DFT results

We ran r²SCAN on anti-Ruddlesden-Popper Ba4Sb2O and found that its volumetric mass density is 5.26 g cm⁻³, its energy relative to competing phases is -56 meV atom⁻¹ and its cohesion energy is 4.08 eV per atom. When ordered Zr0.75Ti0.25O2 (I-42m) is calculated with r²SCAN, the volumetric mass density is 5.61 g cm⁻³, the energy relative to competing phases is 22 meV atom⁻¹ and the cohesion energy is 7.32 eV per atom. When Ag2CuVTe4 (P-42m) is calculated with r2SCAN+rVV10, the volumetric mass density is 6.00 g cm⁻³, the energy relative to competing phases is 63 meV atom⁻¹ and the cohesion energy is 3.37 eV per atom. When CoBaKH6 (F-43m) is calculated with r²SCAN, the volumetric mass density is 3.37 g cm⁻³, the energy relative to competing phases is -49 meV atom⁻¹ and the cohesion energy is 2.87 eV per atom. We ran r2SCAN+rVV10 on MoHfP (P-62m) and found that its volumetric mass density is 10.91 g cm⁻³, its energy relative to competing phases is -89 meV atom⁻¹, its cohesion energy is 6.47 eV per atom and its electronic DOS g(EF) is 0.33 per eV per atom. When IrNi2Sc3 (P-3m1) is calculated with r²SCAN, the volumetric mass density is 7.69 g cm⁻³, the energy relative to competing phases is 3 meV atom⁻¹, the cohesion energy is 5.46 eV per atom and the electronic DOS g(EF) is 0.57 per eV per atom. We ran r²SCAN on CdCuF4 (I4/mcm) and found that its volumetric mass density is 5.73 g cm⁻³, its energy relative to competing phases is -11 meV atom⁻¹ and its cohesion energy is 3.59 eV per atom. We ran r2SCAN+U on CuAsF7 (Imma) and found that its volumetric mass density is 3.59 g cm⁻³ and its energy relative to competing phases is -16 meV atom⁻¹. We ran r²SCAN on BaMg6Hg4 (P-6m2) and found that its volumetric mass density is 6.88 g cm⁻³, its energy relative to competing phases is -27 meV atom⁻¹, its cohesion energy is 1.63 eV per atom and its electronic DOS g(EF) is 0.36 per eV per atom. When Ni7Tc (Fm-3m) is calculated with OFR2, the volumetric mass density is 9.68 g cm⁻³ and the electronic DOS g(EF) is 1.38 per eV per atom. We ran r²SCAN on Nb2Ba3O7 (I4/mmm) and found that its volumetric mass density is 6.50 g cm⁻³, its cohesion energy is 6.31 eV per atom and its electronic DOS g(EF) is 0.23 per eV per atom. When GaFeMn (P6_3/mmc) is calculated with r²SCAN, the volumetric mass density is 7.50 g cm⁻³, the energy relative to competing phases is 72 meV atom⁻¹, the cohesion energy is 3.68 eV per atom and the electronic DOS g(EF) is 0.22 per eV per atom. When InPd4Si (Pmc2_1) is calculated with r²SCAN, the volumetric mass density is 10.11 g cm⁻³, the energy relative to competing phases is 28 meV atom⁻¹, the cohesion energy is 4.51 eV per atom and the electronic DOS g(EF) is 0.22 per eV per atom. When FeGa (Pmna) is calculated with r²SCAN, the volumetric mass density is 8.04 g cm⁻³, the energy relative to competing phases is 73 meV atom⁻¹, the cohesion energy is 3.80 eV per atom and the electronic DOS g(EF) is 0.27 per eV per atom. When ScCu3Se3 (R-3) is calculated with r²SCAN, the volumetric mass density is 6.07 g cm⁻³, the energy relative to competing phases is 24 meV atom⁻¹ and the cohesion energy is 4.11 eV per atom. Experimentally, ScCu3Se3 (trigonal, Cu2Gd2/3Se2 type) has a density of 6.34 g/cm³ (X-ray). We ran r2SCAN+U on FeCuO3 (R-3) and found that its volumetric mass density is 5.69 g cm⁻³ and its energy relative to competing phases is 79 meV atom⁻¹.